Simulation summary

PBEsol ΔSCF on r2SCAN+rVV10 geometries gives a C atom (in CH3; bonded to 3 H, and to Si of the surface) of reacted AlMe2Cl (split into CH3AlCl (on O) and CH3 (on Si)) on amorphous SiO$_2$ surface at a coverage of 4.1 F atoms per nm² (surface coverage 0.69 nm⁻²) (remark: not checked against measurements; one small patch, and a learned potential made the glass; the surface is metastable, as it has a lower form; other products may be lower) a C 1s photoelectron binding-energy shift ΔE$_b$, taking C bonded to 3 H and Al in gaseous AlCl(CH3)2 as zero of 0.55 eV.
r2SCAN ΔSCF on r2SCAN+rVV10 geometries gives a C atom (bonded to H and 2 N; C-N 1.32 to 1.34 Å) of intact adsorbed 1,2,4-triazole on Ru(0001), with a full layer of H in fcc hollows (coverage 0.99 per nm²) (remark: not checked against measurements; a charge-transfer final state, so the main line may lie higher) a core-level C 1s binding-energy shift (relative to C bonded to H and 2 N in gaseous triazole, 1.32 and 1.34 Å from its heavy neighbours, after adding the adsorbate-free surface's work function) of -1.36 eV and a final-state (screening) part of the C 1s shift (relative to C bonded to H and 2 N in gaseous triazole, 1.32 and 1.34 Å from its heavy neighbours, after adding the adsorbate-free surface's work function) of -2.50 eV.
HSE06 ΔSCF on r2SCAN+rVV10 geometries predicts that a C atom (bonded to O and Mo; one of 5 alike) of intact adsorbed Mo(CO)6 on ($\bar{1}$11)-oriented monoclinic HfO$_2$ after surface hydroxylation (2.3 × 10¹⁴ terminal and 2.3 × 10¹⁴ bridging OH groups/cm²) (surface coverage 0.76 nm⁻²) (remark: not checked against measurements; a bond of the surface opens) has a core-level C 1s binding-energy shift (relative to C bonded to O and Mo in gaseous hexacarbonylmolybdenum) of -1.73 eV.